Calculated properties

According to PBEsol ΔSCF on r²SCAN geometries, a Ti atom occupying a Zr lattice site paired with interstitial O (Ti_Zr–O_i) in monoclinic ZrO2 (space group P21/c, monoclinic) (charge +2, atom: Ti with 8 O at 1.92 to 2.24 Å, part of the defect) (remark: such values missed their lab check, which had only other elements) has a core-level Ti 2p binding-energy shift (relative to Ti on Zr's site at charge 0) of 0.51 eV.
According to LAK ΔSCF on r²SCAN geometries, a Ti atom (bonded to 5 N at 2.05 to 2.13 Å and 1 O at 2.14 Å; bonded to the added O; 2.1 Å into the electrode from the electrode's outer plane) at interstitial O (2.3 Å into the electrode from the electrode's outer plane) in a stack of MIM structure with a monoclinic HfO2(010) dielectric and TiN(001) electrodes (remark: atoms' shifts narrowly missed their lab check; one small model of the interface; the stack has a lower, rebuilt form; includes a wider rearrangement of the stack; atoms move off their sites) has a core-level Ti 2p binding-energy shift (relative to the same atom without the defect) of 0.09 eV.
According to PBEsol ΔSCF on r²SCAN geometries, a Ti atom (bonded to 1 O at 1.92 Å and 4 N at 2.00 to 2.29 Å; bonded to the added N; in the electrode's outer plane that the polarization points away from) at interstitial N (1.4 Å outside the electrode's outer plane that the polarization points away from) in a stack of TiN(111)/Hf0.5Zr0.5O2 (orthorhombic)/TiN(111) + 5.6 O/nm² (remark: atoms' shifts narrowly missed their lab check; one small model of the interface; the oxide has a head-to-head domain wall; includes a wider rearrangement of the stack; atoms move off their sites) has a core-level Ti 2p binding-energy shift (relative to the same atom without the defect) of -0.18 eV, an initial-state part of the Ti 2p shift (relative to the same atom without the defect) of -0.37 eV and a final-state (screening) part of the Ti 2p shift (relative to the same atom without the defect) of 0.19 eV.
According to HSE06 ΔSCF on r²SCAN geometries, an Ag atom occupying a Ti lattice site (AgTi) in tetragonal SrTiO3 (space group I4/mcm, tetragonal) (charge -3, atom: Ti with 6 O at 1.78 to 2.05 Å, 3.9 Å from the defect) (remark: such values missed their lab check, which had only other elements) has a core-level Ti 2p binding-energy shift (relative to the perfect crystal) of -0.81 eV.
At the HSE06 ΔSCF on r²SCAN geometries level, In on Hf's site next to Ti on Hf's site in monoclinic HfO2 (space group P21/c) (charge -1, atom: Ti with 7 O at 1.83 to 2.40 Å, part of the defect) (remark: such values missed their lab check, which had only other elements) shows a core-level Ti 2p binding-energy shift (relative to Ti on Hf's site at charge 0) of -0.33 eV.
At the r²SCAN ΔSCF level, a Si atom occupying an In lattice site paired with a Ti atom occupying an In lattice site (SiIn–TiIn) in bixbyite In2O3 (charge +2, on the In site with 6 O at 2.13 to 2.23 Å, atom: Ti with 6 O at 1.85 to 2.35 Å, part of the defect) (remark: such values missed their lab check, which had only other elements) shows a core-level Ti 2p binding-energy shift (relative to Ti on In's site at charge +1) of 0.10 eV, an initial-state part of the Ti 2p shift (relative to Ti on In's site at charge +1) of -0.01 eV and a final-state (screening) part of the Ti 2p shift (relative to Ti on In's site at charge +1) of 0.11 eV.
According to PBEsol ΔSCF on r²SCAN geometries, a Ti atom (bonded to 1 H at 1.97 Å, 1 C at 2.16 Å, 1 O at 2.29 Å and 3 Al at 2.64 to 3.20 Å; bonded to the added H; in the electrode's outer plane) at interstitial H (0.9 Å outside the electrode's outer plane) in a stack of a-HfO2 between two Ti3AlC(001) contacts (remark: atoms' shifts narrowly missed their lab check; one small model of the interface; the stack's own moments are left out) has a core-level Ti 2p binding-energy shift (relative to the same atom without the defect) of 0.13 eV, an initial-state part of the Ti 2p shift (relative to the same atom without the defect) of 0.10 eV and a final-state (screening) part of the Ti 2p shift (relative to the same atom without the defect) of 0.03 eV.
At the PBEsol ΔSCF on r²SCAN geometries level, a Ti atom (bonded to 5 N at 2.05 to 2.16 Å; 2.1 Å from the defect's centre; in the electrode's outer plane) at an O vacancy (2.0 Å into the monoclinic ZrO2(010) from the electrode's outer plane) in a stack of MIM structure with a monoclinic ZrO2(010) dielectric and TiN(001) electrodes (remark: atoms' shifts narrowly missed their lab check; one small model of the interface; the stack has a lower, rebuilt form; the stack's own moments are left out) shows a core-level Ti 2p binding-energy shift (relative to the same atom without the defect) of -0.36 eV, an initial-state part of the Ti 2p shift (relative to the same atom without the defect) of -0.43 eV and a final-state (screening) part of the Ti 2p shift (relative to the same atom without the defect) of 0.07 eV.